Q: What does BEEF-vdW on rev-vdW-DF2 geometries give for an ordered monolayer of the phosphonic acid C8H19O3P (R-PO(OH)2 → RPO3* + H2, R = octyl) on clean Ru(0001) (3.97 molecules per nm², 1 per cell) (remark: not checked against measurements)?
A: The monolayer formation energy per molecule from the uncoated substrate and the vapor (negative values favorable) is -1.97 eV and the bare-substrate work function is 5.23 eV.

Q: What does detailed balance with unit sticking on optB88-vdW//rev-vdW-DF2 give for Al(CH3C(O)CHC(O)CH3)I2 adsorbed at the Al/Ni-terminated (110) face of NiAl (acac: acetylacetonate) (remark: the same calculation in rev-vdW-DF2 missed its lab check on binding energies)?
A: The lg(k_des/s⁻¹) at T = 200 °C is 9.2, the lg(k_des/s⁻¹) at T = 300 °C is 11.2 and the lg(k_des/s⁻¹) at T = 400 °C is 12.6.